DFT results

When Sc3AlN4 [Cm, No. 8] is calculated with PBEsol (remark: doubtful: it relaxed to a cell whose proportions differ from the given one's by over 8%), the electron effective mass is 0.44 m₀.
We ran r2SCAN on Pb2HfTiO6 [Fm-3m, No. 225] (remark: doubtful) and found that its electron effective mass is 0.85 m₀.
When PbFCl-type zirconium oxysulfide is calculated with GLLB-SC, the electron effective mass is 0.42 m₀.
When Al3B5N8 [Cm, No. 8] (uniaxially strained by +2% along [100]) is calculated with r2SCAN, the electron effective mass is 0.40 m₀.
When Ge3Si3N8 [C2, No. 5] (+3% biaxial strain parallel to (100)) is calculated with PBEsol, the electron effective mass is 0.32 m₀.
We ran PBE on a 2D sheet of zirconium molybdate (ZrMo2O8) and found that its electron effective mass is 0.67 m₀.
When WMo3S3Se5 [P3m1, No. 156] (-1.5% biaxial strain parallel to (0001)) is calculated with PBE+D3(BJ), the electron effective mass is 0.48 m₀.
When Ba2HfPbO6 [P4/mmm, No. 123] is calculated with r2SCAN, the electron effective mass is 0.21 m₀.
We ran PBE on monoclinic hafnium oxide [P2_1/c, No. 14] and found that its electron effective mass is 1.43 m₀.
When YAl3N4 [Pm-3m, No. 221] (at the lattice parameters of ScAl3N4) is calculated with r2SCAN, the electron effective mass is 0.33 m₀.
We ran LDA on h-BN [P63/mmc] (-0.8% uniaxial strain along [11-20]) and found that its electron effective mass is 0.45 m₀.
When Al3PAs2 [Imm2, No. 44] (at the lattice parameters of Ga3PAs2) is calculated with LDA (remark: doubtful), the electron effective mass is 0.33 m₀.
We ran PBEsol on Mg2TiGeO6 [R3, No. 146] and found that its electron effective mass is 1.36 m₀.
When WMoSe2Te2 [P-6m2] (+1.5% uniaxial strain along [1-100]) is calculated with rVV10, the electron effective mass is 0.49 m₀.
We ran PBE on ZnAl6SnN8 [Pm, No. 6] and found that its electron effective mass is 0.26 m₀.
We ran r²SCAN+rVV10 on Ga3AlN4 [Cm, No. 8] and found that its electron effective mass is 0.22 m₀.
When a 2D sheet of indium monoselenide (InSe) (+0.75% in-plane biaxial strain) is calculated with PBE, the electron effective mass is 0.18 m₀.
We ran PBEsol on YSc4InN6 [Cm, No. 8] (uniaxial strain ∥ [010]: -4.5%, transverse dimensions constant) and found that its electron effective mass is 0.27 m₀.
When YSc4In3N8 [Pm, No. 6] (+2% biaxial strain parallel to (001)) is calculated with revPBE, the electron effective mass is 0.36 m₀.
We ran PBEsol+D3(BJ) on Zn4SSe2Te [P3m1, No. 156] (+2.4% biaxial strain parallel to (0001)) and found that its electron effective mass is 0.12 m₀.
We ran PBE on Cd2Zn6SeS5Te2 [Cmm2, No. 35] (+1% biaxial strain parallel to (001)) and found that its electron effective mass is 0.11 m₀.
We ran LDA on SnPbGe2Se4 [Pm, No. 6] and found that its electron effective mass is 0.24 m₀.
We ran PBE on a 2D sheet of Ge2SSe (+1% in-plane biaxial strain) (remark: doubtful) and found that its electron effective mass is 0.20 m₀.
We ran PBE+D3 on SbSBr [Pnma] and found that its electron effective mass is 0.36 m₀.
When HfZr2GeO8 [Amm2, No. 38] is calculated with r²SCAN+rVV10, the electron effective mass is 0.63 m₀.
We ran PBEsol on PbSrHf2O6 [P4/mmm, No. 123] and found that its electron effective mass is 0.63 m₀.
When GaAlO3 [R3m, No. 160] (+0.8% biaxial strain parallel to (11-20)) is calculated with TASK, the electron effective mass is 0.35 m₀.
When a 2D sheet of YInTe2Cl2 is calculated with PBE, the electron effective mass is 0.84 m₀.
We ran r²SCAN+D3(BJ) on water (H2O) [P4_2nm, No. 102] and found that its electron effective mass is 0.45 m₀.
When Na2In2GeS6 [Cc] (+2.25% uniaxial strain along [100]) is calculated with LDA, the electron effective mass is 0.26 m₀.
We ran PBE on AgCuBr2 [P3m1, No. 156] (+1.5% equibiaxial strain in (0001), other strain components zero) and found that its electron effective mass is 0.15 m₀.
When KLaHf2O6 [Fm-3m, No. 225] (at the lattice parameters of KLaTi2O6) is calculated with mBJ, the electron effective mass is 6.75 m₀.